[RPBE//rev-vdW-DF2] reaction ScCp3* → Sc(cyclo[CCHCHCHCH])Cp2* + H* on Al/Sc-terminated Al3Sc(111) precovered with 2.5 CH3CH(CH2)CH3 per nm², 2.03 nm² surface supercell (remark: the reactant is unbound in this method, so this means little): activation barrier from the adsorbed reactant = 1.40 eV
[r2SCAN+rVV10//rev-vdW-DF2] reaction Mo((CH3)3CN)2Cl2* → Mo((CH3)3CN)2Cl* + Cl* on Mo(110) precovered with 2.3 (CH3)3CN per nm², 1.75 nm² surface supercell (remark: the same calculation in rev-vdW-DF2 missed its lab check on clean surfaces' barriers; it may split as it lands; the saddle has no imaginary mode on a rigid slab): activation barrier from the adsorbed reactant = 0.23 eV
[RPBE//rev-vdW-DF2] surface reaction CCHCHCHC* → CHCHC* + CHC* on θ-phase CuAl2(101) (Al/Cu termination) (remark: the barrier may be too low, as DFT didn't follow the whole path): activation barrier from the adsorbed reactant = 1.21 eV
[r2SCAN+rVV10//rev-vdW-DF2] H2 dissociation (H2* → 2 H*) on Rh(211) with 2.2 preadsorbed acac ligands per nm², 1.78 nm² cell, acac: acetylacetonate (remark: the same calculation in rev-vdW-DF2 missed its lab check on clean surfaces' barriers; it may split as it lands; the slab's lower magnetic state isn't used): activation barrier from the adsorbed reactant = 0.01 eV
[optB88-vdW//rev-vdW-DF2] reaction NiCp2* → Ni(cyclo[CCHCHCHCH])(Cp)* + H* on Ni/Si-terminated NiSi(010) (axes b < a < c) (remark: the same calculation in rev-vdW-DF2 missed its lab check): activation barrier from the adsorbed reactant = 0.87 eV, energy of the transition state relative to the gas-phase reactant = -1.20 eV
[optB88-vdW//rev-vdW-DF2] CH3CH(CH3)OH* → CH3CH(CH2)OH* + H* on Ru(0001) with 2.9 trimethylenemethane units per nm² preadsorbed, 1.02 nm² cell, tmm: trimethylenemethane (remark: the same calculation in rev-vdW-DF2 missed its lab check on clean surfaces' barriers): activation barrier from the adsorbed reactant = 1.48 eV, energy of the transition state relative to the gas-phase reactant = 1.02 eV
[optB88-vdW//rev-vdW-DF2] SiH2Cl2* → SiH2Cl* + Cl* over Si-terminated tetragonal WSi2(112) in the presence of 4.8 CH3 per nm², 1.24 nm² surface supercell (remark: the same calculation in rev-vdW-DF2 missed its lab check on clean surfaces' barriers; the barrier may be too high, as the path starts above the reactants' lowest state; the layer rearranges into a higher form than its reference, and a lower one may exist): activation barrier from the adsorbed reactant = 1.50 eV, energy of the transition state relative to the gas-phase reactant = 1.14 eV, energy of the transition state less that on the clean surface, both relative to the gas = 1.11 eV
[rev-vdW-DF2] the reaction Co(tmeda)Cl2* → Co(tmeda)Cl* + Cl* on Co/Si-terminated CoSi2(110), tmeda: tetramethylethylenediamine (remark: this method missed its lab check): activation barrier from the adsorbed reactant = 0.11 eV, energy of the transition state relative to the gas-phase reactant = -2.35 eV
[optB88-vdW//rev-vdW-DF2] the reaction SiBr3N(CH3)2* → N(CH3)2* + SiBr3* on Si-terminated HfSi(210) (axes b < c < a) (remark: the same calculation in rev-vdW-DF2 missed its lab check; the path may rise further; a lower path, on which other bonds change too, may exist; only an estimate, as no saddle converged): activation barrier from the adsorbed reactant = 0.49 eV, energy of the transition state relative to the gas-phase reactant = -0.74 eV
[optB88-vdW//rev-vdW-DF2] elementary step CH3C(CH2)CH3* + * → CH3C(CH2)CH2* + H* on NiAl(100) with Al termination (remark: the same calculation in rev-vdW-DF2 missed its lab check): activation barrier from the adsorbed reactant = 1.10 eV, energy of the transition state relative to the gas-phase reactant = -0.57 eV
[rev-vdW-DF2] the reaction Pt(PF3)* → Pt* + PF3* on Si-terminated PtSi(011) (axes b < a < c) precovered with 12.7 Pt per nm², 1.58 nm² cell (remark: this method missed its lab check on clean surfaces' barriers; the surface itself rearranges; the layer rearranges into a lower form than its reference; an adsorbed state may be short-lived; the layer has a lower arrangement that the search missed; the barrier may be far too high, as the path may not begin at the reactant's lowest pose; counts from the reactant's rearranged layer; the top may be too high, as its layer is in a higher form than the reactant's; the layer is metastable; only an estimate, as no saddle converged): activation barrier from the adsorbed reactant = 0.63 eV
[RPBE//rev-vdW-DF2] splitting of an adsorbed CN species into atomic C and atomic N, both adsorbed on Ir(100): activation barrier from the adsorbed reactant = 1.52 eV
[optB88-vdW//rev-vdW-DF2] reaction Al(hfac)I2* → Al(hfac)I* + I* on Al/Cu-terminated η2-CuAl(001) (axes b < c < a), hfac: hexafluoroacetylacetonate (remark: the same calculation in rev-vdW-DF2 missed its lab check): activation barrier from the adsorbed reactant = 0.02 eV, energy of the transition state relative to the gas-phase reactant = -3.21 eV
[r2SCAN+rVV10//rev-vdW-DF2] the reaction cyclo[CH2CH2CH2CH2CH2CH2]* → cyclo[CH2CH2CH2CH2CH2CH]* + H* on Si/Ti-terminated Ti5Si3(0001) (remark: the same calculation in rev-vdW-DF2 missed its lab check; run without spin, with rev-vdW-DF2's change with spin added; the program warned about an electronic state): activation barrier from the adsorbed reactant = 0.40 eV, energy of the transition state relative to the gas-phase reactant = -0.32 eV
[optB88-vdW//rev-vdW-DF2] decomposition of surface-bound SiH2Cl2 to surface-bound SiH2Cl and Cl on Si-terminated IrSi(011) (b < a < c) bearing an F precoverage of 5.1 per nm², 1.57 nm² surface supercell (remark: the same calculation in rev-vdW-DF2 missed its lab check on clean surfaces' barriers; it may split as it lands; only an estimate, as no saddle converged): activation barrier from the adsorbed reactant = 0.82 eV
[r2SCAN+rVV10//rev-vdW-DF2] the reaction Al(CH3CH(CH2)CH3)3* → Al(CH3CH(CH2)CH3)2* + CH3CH(CH2)CH3* on Al/Ru-terminated RuAl(110) (remark: the same calculation in rev-vdW-DF2 missed its lab check; the slab's lower magnetic state isn't used): activation barrier from the adsorbed reactant = 0.23 eV, energy of the transition state relative to the gas-phase reactant = -2.83 eV
[RPBE//rev-vdW-DF2] reaction Al(dmap)(CH3)2* → Al(CH3)2* + dmap* on Cu(111), dmap: 1-dimethylamino-2-propoxide (remark: DFT didn't follow the whole path; the reactant is unbound in this method, so this means little): activation barrier from the adsorbed reactant = 1.56 eV
[r2SCAN+rVV10//rev-vdW-DF2] reaction SiH3CH3* → CH3* + SiH3* on Co/Si-terminated CoSi(100) precovered with 3.2 Me-amd per nm², 1.56 nm² cell, Me-amd: N,N'-dimethylacetamidinate (remark: the same calculation in rev-vdW-DF2 missed its lab check on clean surfaces' barriers; it may split as it lands; the layer has a lower arrangement that the search missed; the slab's lower magnetic state isn't used): activation barrier from the adsorbed reactant = 1.39 eV
[RPBE//rev-vdW-DF2] the reaction Ru(acac)2(CO)2* → Ru(CH3C(O)CC(CH3)O)(acac)(CO)2* + H* on Ru/Si-terminated CsCl-type RuSi(110), acac: acetylacetonate (remark: the reactant is unbound in this method, so this means little): activation barrier from the adsorbed reactant = 1.42 eV
[RPBE//rev-vdW-DF2] the reaction NH3* → NH2* + H* on Al/Co-terminated CoAl(110) precovered with 6.6 Al(CH3) per nm², 0.91 nm² cell (remark: the layer rearranges into a higher form than its reference, and a lower one may exist; the reactant is unbound in this method, so this means little): activation barrier from the adsorbed reactant = 1.35 eV
[RPBE//rev-vdW-DF2] surface reaction TiI4* → TiI3* + I* on the silicon-terminated (111) face of C54-phase TiSi2 at an initial N(CH3)2 coverage of 3.7 per nm², 1.36 nm² surface supercell (remark: the surface itself rearranges; the layer rearranges into a higher form than its reference, and a lower one may exist): activation barrier from the adsorbed reactant = 3.41 eV, energy of the transition state relative to the gas-phase reactant = 3.47 eV
[r2SCAN+rVV10//rev-vdW-DF2] elementary step *SiBr3Cl → *SiBr3 + *Cl over Sc/Si-terminated ScSi(010) (lattice parameters ordered c < a < b) (remark: the same calculation in rev-vdW-DF2 missed its lab check; the path may rise further; it probably has a faster way to split; only an estimate, as no saddle converged; further bonds break past the saddle): activation barrier from the adsorbed reactant = 0.00 eV, energy of the transition state relative to the gas-phase reactant = -3.12 eV
[optB88-vdW//rev-vdW-DF2] elementary step SiHBr2* + * → SiHBr* + Br* on W(110) (remark: the same calculation in rev-vdW-DF2 missed its lab check): activation barrier from the adsorbed reactant = 0.00 eV
[optB88-vdW//rev-vdW-DF2] reaction Al(N(CH3)2)(MeCp)* → Al(MeCp)* + N(CH3)2* on Al-terminated D023-ZrAl3(110) (remark: the same calculation in rev-vdW-DF2 missed its lab check): activation barrier from the adsorbed reactant = 0.79 eV
[rev-vdW-DF2] elementary step MoO2* + * → MoO* + O* on Mo5Si3(110) with Si termination (remark: this method missed its lab check; the saddle has no imaginary mode on a rigid slab): activation barrier from the adsorbed reactant = 0.32 eV
[rev-vdW-DF2] AlCl3* → AlCl2* + Cl* on Al/Rh-terminated RhAl(110) with 5.9 Cl/nm² preadsorbed, 1.01 nm² surface supercell (remark: this method missed its lab check on clean surfaces' barriers; an adsorbed state may be short-lived; the saddle has no imaginary mode on a rigid slab; the layer rearranges into a higher form than its reference, and a lower one may exist): activation barrier from the adsorbed reactant = 0.48 eV
[rev-vdW-DF2] Si2H6* dissociation to SiH3SiH2* + H* on the (100) face of Ni-terminated δ-Ni2Si, axes chosen so that b < a < c, carrying 13.4 Si per nm², 1.05 nm² surface supercell (remark: this method missed its lab check on clean surfaces' barriers; the surface itself rearranges): activation barrier from the adsorbed reactant = 0.49 eV, reverse activation barrier from the separately adsorbed products = 1.88 eV, energy of the transition state relative to the gas-phase reactant = 0.04 eV